a free-standing (111) film of 5 cation layers cut from cubic P-43m HfO2 (at +1.5% biaxial strain, bare, held to its symmetry) was studied in r2SCAN+rVV10 (remark: not checked against measurements; keeps its phase only while its symmetry is held), where its separation of cation layers 1 and 2 (layer 1 at the face with positive polarization charge) equals 2.830 Å, its separation of cation layers 2 and 3 (layer 1 at the face with positive polarization charge) equals 2.878 Å, its separation of cation layers 3 and 4 (layer 1 at the face with positive polarization charge) equals 2.875 Å and its separation of cation layers 4 and 5 (layer 1 at the face with positive polarization charge) equals 2.826 Å.